Computed values

PBEsol run on ThSnSe [I4/mmm] finished: resistivity at 300 K of a square wire 8 nm wide = 27.1 μΩ cm
PBEsol run on LaSi [Cmcm] finished: resistivity at 300 K of a square wire 8 nm wide = 40.2 μΩ cm
PBEsol run on LaAgAl4Ge2 [R-3m] finished: resistivity at 300 K of a square wire 8 nm wide = 33.1 μΩ cm
PBEsol run on RhHgCd [P4/mmm, tetragonal] finished: resistivity at 300 K of a square wire 8 nm wide = 18.0 μΩ cm
PBEsol run on CaNi2Ge2 [I4/mmm, tetragonal] finished: resistivity at 300 K of a square wire 8 nm wide = 25.4 μΩ cm
PBEsol run on LaRhIn5 [P4/mmm, tetragonal] finished: resistivity at 300 K of a square wire 8 nm wide = 26.9 μΩ cm
PBEsol run on cubic Laves phase LaAl2 [Fd-3m] finished: resistivity at 300 K of a square wire 8 nm wide = 69.9 μΩ cm
PBEsol run on La2ScBi3Te2 [I4/mmm] finished: resistivity at 300 K of a square wire 8 nm wide = 37.6 μΩ cm